At the GFN1-xTB (tight binding) level, Ga₄Al₃PAs₆ [R3m] shows a volume of 22.8 Å³/atom.
According to PET-OMAD-S (machine-learned potential), ScHgInC₂ [P4̄m2] has a volume of 17.4 Å³/atom.
According to PBEsol, Ir₂PdNiSi₄ [Pm] has a volume of 13.7 Å³/atom.
According to GFN1-xTB (tight binding), Si₂CGe [R3m] (-0.5% biaxial strain in the (0001) plane) has a volume of 16.5 Å³/atom.
At the PBE+D3(BJ) level, Cd2SeTe [P-4m2] shows a volume of 31.3 Å³/atom.
According to rev-vdW-DF2, WBiI [P-6m2] has a volume of 25.5 Å³/atom.
According to LDA, TaWRu2 [Pmmm] (at 10 GPa) has a volume of 14.3 Å³/atom.
At the r2SCAN level, K₂PtBr₄ [P4/mmm] (+2.4% biaxial strain in the (001) plane) shows a volume of 35.1 Å³/atom.